Simulation summary

## Ba6Sb2AsTe (P21/c)
r2SCAN+rVV10 results
formation energy from the elements: -1.34 eV/atom

## Ni2Cu (I4/mmm)
r2SCAN results
formation energy from the elements: 0.04 eV/atom